Cs4K3Au3O2 in Immm by r²SCAN => theoretical band gap E_g 0.40 eV
AuGaGe in P6_3mc by HSE06 => theoretical band gap E_g 0.00 eV
C12H10O2S2 in P2_1/c by HSE06 => theoretical band gap E_g 3.80 eV
Ni14GaP in P4/mmm by HSE06 => theoretical band gap E_g 0.00 eV